Simulation summary

harmonic transition-state theory on RPBE//rev-vdW-DF2 gives the dissociation of adsorbed Mo(CO)5 into adsorbed Mo(CO)4 and CO on Si-terminated hexagonal MoSi2(10-11) (remark: the surface itself rearranges) a log10 of the forward rate constant in s⁻¹ at 200 °C of 10.9, a log10 of the forward rate constant in s⁻¹ at 300 °C of 11.3 and a log10 of the forward rate constant in s⁻¹ at 400 °C of 11.6.

r²SCAN+rVV10 on r²SCAN geometries gives a single Al impurity atom in fluorosilicate glass (FSG) (SiOF) with 7% F (charge: +1, configurational average over supercells) (remark: not checked against measurements; the glass is a bond-switching model) a ΔE‡ for 10 Å migration from the lowest-energy site of 2.52 eV.

r²SCAN+rVV10 predicts that Co cluster with 4 atoms on Mo(110) (lowest total energy among the structures sampled, no cluster-surface reaction) (remark: this method missed its lab check; the reference is hcp Co, though this method puts fcc lower) has a formation energy per atom relative to the bulk metal of 0.38 eV.

HSE06-D3(BJ)//r²SCAN+rVV10 gives the reaction OH* + EtSH → SEt* + H2O (surface group's replacement) on hydroxylated bixbyite In2O3(111) (3.4 bridging OH nm⁻²) (1.78 nm² simulation cell) (remark: not checked against measurements) a pre-reaction adsorption energy, negative when bound of -0.92 eV, a reaction energy after desorption of the gaseous product, relative to the separated reactants of -0.91 eV, a ΔE_rxn from the separated reactants to the adsorbed products, prior to desorption of -1.66 eV and a desorption energy of the gas-phase product of 0.75 eV.